Simulation summary

LDA gives Pb3CdTe2Se2 (P21/m) (2 + 2 superlattice) a V/N of 28.2 Å3/atom.
rSCAN predicts that Nb2Mo3W3 (R-3m) (1 + 1 superlattice) has an electronic density of states near the Fermi level (within about 0.4 eV) of 0.460 states/eV per atom.
rigid-ion Morse (force field) gives BaSrZr2O6 (Pmma) (2 + 2 superlattice) a compression modulus of 181 GPa.
rVV10 gives trigonal GaAlIn₂SSe₃ (P3m1) (superlattice with 1/1 periodicity) a harmonic mean of the directional hole effective masses of 0.197 m_0.